Compound  System  Method  Result
alpha-aluminum oxide  lanthanum–vacancy defect pair (La_Al–V_O), charge -1, spin 1/2, about C1 symmetry, nucleus: Al with 5 O at 1.82 to 2.06 Å, 2.76 Å from the atom with the most spin  HSE06 hybrid DFT  ²⁷Al CQ -11.3 MHz; nuclear quadrupole coupling asymmetry η 0.36; net unpaired spin inside the atomic Voronoi polyhedron 0.294 electrons; PAW-sphere s spin population of the atom 0.068 electrons; p-orbital spin population in the atom's PAW sphere 0.066 electrons; d contribution to the site's PAW-sphere spin magnetisation 0.018 electrons
aluminum nitride  osmium-for-aluminum substitution (Os_Al), charge +2, spin 1/2, about Cs symmetry, nucleus: Al with 4 N at 1.87 to 1.95 Å, 3.25 Å from the atom with the most spin, mean of 2 alike  PBEsol on HSE06 geometries  ²⁷Al CQ 5.38 MHz; net unpaired spin inside the atomic Voronoi polyhedron 0.008 electrons